Computed values

the reaction Si2* → 2 Si* on Mo(110) by optB88-vdW//rev-vdW-DF2 (remark: the same calculation in rev-vdW-DF2 missed its lab check; the saddle is mainly another motion than the bond's breaking) -> ETS − EIS, with the adsorbed reactant as initial state 0.68 eV
decomposition of surface-bound Al(N(CH3)3) to an adsorbed aluminum atom and adsorbed N(CH3)3 on the iridium (111) surface by rev-vdW-DF2 (remark: this method missed its lab check) -> ETS − EIS, with the adsorbed reactant as initial state 1.33 eV
CNH2* dissociation to CNH* + H* at the (10-15) surface of ruthenium by RPBE//rev-vdW-DF2 -> ETS − EIS, with the adsorbed reactant as initial state 0.89 eV
*RhCl(CO)2 → *Rh(CO)2 + *Cl on Rh(111) predosed with boron to 23.8 atoms nm⁻², 1.01 nm² cell by RPBE//rev-vdW-DF2 (remark: the surface itself rearranges; an adsorbed state may be short-lived; it may split as it lands; the layer has a lower arrangement that the search missed; the barrier may be too high, as the path starts above the reactants' lowest state; the saddle has no imaginary mode on a rigid slab; the layer rearranges into a lower form than its reference) -> ETS − EIS, with the adsorbed reactant as initial state 0.00 eV
the reaction cyclo[CH(SiCl3)CHCHCHCH]* → (Cp)* + SiCl3* on Si-terminated CoSi2(111) by RPBE//rev-vdW-DF2 (remark: the reactant is unbound in this method, so this means little) -> ETS − EIS, with the adsorbed reactant as initial state 1.77 eV